r²SCAN predicts that Pd2SbO6 (space group P42/mnm) has a Pd 4d PDOS per atom integrated over occupied states of 8.0, an occupied Pd 4d band center relative to the Fermi level of -4.24 eV, a Sb 5s PDOS per atom integrated over occupied states of 0.8, an occupied Sb 5s band center relative to the Fermi level of -9.29 eV, a Sb 5p PDOS per atom integrated over occupied states of 1.1 and an occupied Sb 5p band center relative to the Fermi level of -6.23 eV. r2SCAN+rVV10 predicts that C5H9NO6S (space group P-1) has a N 2p PDOS per atom integrated over occupied states of 3.9, a normalized first moment of the occupied N 2p projected density of states about the VBM of -7.33 eV, a S 3p PDOS per atom integrated over occupied states of 4.2 and a normalized first moment of the occupied S 3p projected density of states about the VBM of -2.09 eV. r²SCAN predicts that La4Ir3Ga (space group Pmm2) has a La 5d PDOS per atom integrated over occupied states of 2.1, an occupied La 5d band center relative to the Fermi level of -2.35 eV, a La 4f PDOS per atom integrated over occupied states of 0.2, an occupied La 4f band center relative to the Fermi level of -1.76 eV, an Ir 5d PDOS per atom integrated over occupied states of 8.1 and an occupied Ir 5d band center relative to the Fermi level of -2.27 eV. r2SCAN+rVV10 predicts that Cs2AgPdCl5 (space group P4/mmm) has a Cl 3p PDOS per atom integrated over occupied states of 5.6 and a normalized first moment of the occupied Cl 3p projected density of states about the VBM of -2.78 eV. r²SCAN predicts that ZrCuZn11 (space group C2/m) has a Zr 4d PDOS per atom integrated over occupied states of 3.9, an occupied Zr 4d band center relative to the Fermi level of -1.93 eV, a Cu 3d PDOS per atom integrated over occupied states of 9.8, an occupied Cu 3d band center relative to the Fermi level of -3.67 eV, a Zn 3d PDOS per atom integrated over occupied states of 10 and an occupied Zn 3d band center relative to the Fermi level of -7.88 eV. r2SCAN+rVV10 gives KNbOBr4 (space group C2) a Br 4p PDOS per atom integrated over occupied states of 5.4 and a normalized first moment of the occupied Br 4p projected density of states about the VBM of -1.29 eV. r2SCAN+U gives Ba2Pr2Co4O11 (space group P2/m) an O 2p PDOS per atom integrated over occupied states of 5.1 and an occupied O 2p band center relative to the Fermi level of -3.10 eV. r²SCAN predicts that LaMg2PtSn (space group I4mm) has a Sn 5s PDOS per atom integrated over occupied states of 1.5, an occupied Sn 5s band center relative to the Fermi level of -7.34 eV, a Sn 5p PDOS per atom integrated over occupied states of 3.6 and an occupied Sn 5p band center relative to the Fermi level of -1.99 eV. r²SCAN predicts that ordered RuGa0.2Al0.8 (space group P4/mmm) has an Al 3p PDOS per atom integrated over occupied states of 2.0 and an occupied Al 3p band center relative to the Fermi level of -3.70 eV. r²SCAN gives YGa2Sn (space group P4/mmm) an Y 4d PDOS per atom integrated over occupied states of 2.4, an occupied Y 4d band center relative to the Fermi level of -2.80 eV, a Ga 4s PDOS per atom integrated over occupied states of 1.3, an occupied Ga 4s band center relative to the Fermi level of -5.81 eV, a Ga 4p PDOS per atom integrated over occupied states of 1.9 and an occupied Ga 4p band center relative to the Fermi level of -3.30 eV. r²SCAN predicts that Pt2As (space group C2/m) has a Pt 5d PDOS per atom integrated over occupied states of 8.8, an occupied Pt 5d band center relative to the Fermi level of -3.40 eV, an As 4s PDOS per atom integrated over occupied states of 1.7, an occupied As 4s band center relative to the Fermi level of -11.75 eV, an As 4p PDOS per atom integrated over occupied states of 3.3 and an occupied As 4p band center relative to the Fermi level of -4.84 eV. r²SCAN gives La3ZrAl8 (space group R3m) a La 5d PDOS per atom integrated over occupied states of 2.5, an occupied La 5d band center relative to the Fermi level of -2.12 eV, a La 4f PDOS per atom integrated over occupied states of 0.2, an occupied La 4f band center relative to the Fermi level of -1.40 eV, a Zr 4d PDOS per atom integrated over occupied states of 3.0 and an occupied Zr 4d band center relative to the Fermi level of -1.51 eV. r²SCAN gives Sc4Ru2CuZn (space group R-3m) a Zn 3d PDOS per atom integrated over occupied states of 9.9 and an occupied Zn 3d band center relative to the Fermi level of -7.45 eV. r²SCAN gives Sr5Rh19P12 (space group P-62m) a Rh 4d PDOS per atom integrated over occupied states of 8.3, an occupied Rh 4d band center relative to the Fermi level of -3.24 eV, a P 3p PDOS per atom integrated over occupied states of 3.6 and an occupied P 3p band center relative to the Fermi level of -5.18 eV. r²SCAN gives Ca2RuCu3Ge4 (space group P-4m2) a Ru 4d PDOS per atom integrated over occupied states of 7.6, an occupied Ru 4d band center relative to the Fermi level of -2.44 eV, a Cu 3d PDOS per atom integrated over occupied states of 9.7, an occupied Cu 3d band center relative to the Fermi level of -3.70 eV, a Ge 4s PDOS per atom integrated over occupied states of 1.6 and an occupied Ge 4s band center relative to the Fermi level of -8.90 eV. r²SCAN predicts that AgCu3V4O12 (space group Im-3) has an O 2p PDOS per atom integrated over occupied states of 4.9 and an occupied O 2p band center relative to the Fermi level of -4.60 eV. r2SCAN+U predicts that Ni3Nb(PO4)4 (space group Pm) has a Ni 3d PDOS per atom integrated over occupied states of 8.1, an occupied Ni 3d band center relative to the Fermi level of -3.02 eV, a Nb 4d PDOS per atom integrated over occupied states of 2.5, an occupied Nb 4d band center relative to the Fermi level of -5.81 eV, a P 3p PDOS per atom integrated over occupied states of 1.0 and an occupied P 3p band center relative to the Fermi level of -5.83 eV. r²SCAN predicts that La2MnGe3 (space group Fmmm) has a Ge 4s PDOS per atom integrated over occupied states of 1.3, an occupied Ge 4s band center relative to the Fermi level of -8.93 eV, a Ge 4p PDOS per atom integrated over occupied states of 2.9 and an occupied Ge 4p band center relative to the Fermi level of -2.92 eV. r²SCAN predicts that Ir5Zn2GeB2 (space group P4/mbm) has a Ge 4p PDOS per atom integrated over occupied states of 2.9, an occupied Ge 4p band center relative to the Fermi level of -5.58 eV, a B 2p PDOS per atom integrated over occupied states of 2.6 and an occupied B 2p band center relative to the Fermi level of -5.93 eV. r²SCAN predicts that Y4Ni4In (space group C2/m) has an In 5p PDOS per atom integrated over occupied states of 2.5 and an occupied In 5p band center relative to the Fermi level of -2.44 eV. r²SCAN predicts that Nb5MoSb2 (space group P-4m2) has a Nb 4d PDOS per atom integrated over occupied states of 4.4, an occupied Nb 4d band center relative to the Fermi level of -2.26 eV, a Mo 4d PDOS per atom integrated over occupied states of 5.4, an occupied Mo 4d band center relative to the Fermi level of -2.25 eV, a Sb 5s PDOS per atom integrated over occupied states of 1.3 and an occupied Sb 5s band center relative to the Fermi level of -10.94 eV. r²SCAN predicts that La8RhIn2 (space group C2/m) has an In 5s PDOS per atom integrated over occupied states of 1.1, an occupied In 5s band center relative to the Fermi level of -5.35 eV, an In 5p PDOS per atom integrated over occupied states of 2.1 and an occupied In 5p band center relative to the Fermi level of -1.36 eV. r²SCAN predicts that ScRu6Al5 (space group Immm) has a Sc 3d PDOS per atom integrated over occupied states of 1.8, an occupied Sc 3d band center relative to the Fermi level of -2.20 eV, a Ru 4d PDOS per atom integrated over occupied states of 7.6, an occupied Ru 4d band center relative to the Fermi level of -2.01 eV, an Al 3p PDOS per atom integrated over occupied states of 2.0 and an occupied Al 3p band center relative to the Fermi level of -3.37 eV. r2SCAN+U predicts that Fe6O7F5 (space group C2) has a Fe 3d PDOS per atom integrated over occupied states of 5.6, a normalized first moment of the occupied Fe 3d projected density of states about the VBM of -5.77 eV, an O 2p PDOS per atom integrated over occupied states of 5.1, a normalized first moment of the occupied O 2p projected density of states about the VBM of -2.68 eV, a F 2p PDOS per atom integrated over occupied states of 5.7 and a normalized first moment of the occupied F 2p projected density of states about the VBM of -4.57 eV. r²SCAN predicts that Ti4Bi2P (space group I4/mcm) has a P 3p PDOS per atom integrated over occupied states of 3.6 and an occupied P 3p band center relative to the Fermi level of -5.05 eV. r2SCAN+rVV10 predicts that Cs3YAc2Se6 (space group C2/m) has a Cs 5p PDOS per atom integrated over occupied states of 6.0, a normalized first moment of the occupied Cs 5p projected density of states about the VBM of -7.85 eV, an Y 4d PDOS per atom integrated over occupied states of 1.7, an Ac 6d PDOS per atom integrated over occupied states of 1.8, an Ac 5f PDOS per atom integrated over occupied states of 0.5 and a normalized first moment of the occupied Ac 5f projected density of states about the VBM of -2.01 eV. r²SCAN gives Cu3NiSe4 (space group P-43m) a Cu 3d PDOS per atom integrated over occupied states of 9.6, an occupied Cu 3d band center relative to the Fermi level of -2.56 eV, a Ni 3d PDOS per atom integrated over occupied states of 8.6, an occupied Ni 3d band center relative to the Fermi level of -2.29 eV, a Se 4p PDOS per atom integrated over occupied states of 4.7 and an occupied Se 4p band center relative to the Fermi level of -3.38 eV. r²SCAN predicts that SrAgZn (space group Pnma) has an Ag 4d PDOS per atom integrated over occupied states of 9.9, an occupied Ag 4d band center relative to the Fermi level of -5.06 eV, a Zn 3d PDOS per atom integrated over occupied states of 10 and an occupied Zn 3d band center relative to the Fermi level of -7.43 eV. r²SCAN gives Ra2SrUO6 (space group P2_1/c) a U 6d PDOS per atom integrated over occupied states of 1.8, a normalized first moment of the occupied U 6d projected density of states about the VBM of -2.64 eV, a U 5f PDOS per atom integrated over occupied states of 2.5, a normalized first moment of the occupied U 5f projected density of states about the VBM of -1.50 eV, an O 2p PDOS per atom integrated over occupied states of 4.9 and a normalized first moment of the occupied O 2p projected density of states about the VBM of -1.51 eV. r²SCAN predicts that Y2RhPt3Si4 (space group P-4m2) has an Y 4d PDOS per atom integrated over occupied states of 2.1, an occupied Y 4d band center relative to the Fermi level of -2.98 eV, a Rh 4d PDOS per atom integrated over occupied states of 8.4, an occupied Rh 4d band center relative to the Fermi level of -3.32 eV, a Pt 5d PDOS per atom integrated over occupied states of 8.9 and an occupied Pt 5d band center relative to the Fermi level of -4.86 eV. r²SCAN predicts that La2Ni3Si2 (space group P2_1/c) has a La 5d PDOS per atom integrated over occupied states of 2.2, an occupied La 5d band center relative to the Fermi level of -2.49 eV, a La 4f PDOS per atom integrated over occupied states of 0.2, an occupied La 4f band center relative to the Fermi level of -1.78 eV, a Ni 3d PDOS per atom integrated over occupied states of 8.9 and an occupied Ni 3d band center relative to the Fermi level of -2.14 eV. r2SCAN+rVV10 gives In6ICl5 (space group C2/m) an In 5s PDOS per atom integrated over occupied states of 1.8, a normalized first moment of the occupied In 5s projected density of states about the VBM of -3.30 eV, an In 5p PDOS per atom integrated over occupied states of 0.9, an I 5p PDOS per atom integrated over occupied states of 5.2, a normalized first moment of the occupied I 5p projected density of states about the VBM of -2.94 eV and a Cl 3p PDOS per atom integrated over occupied states of 5.4.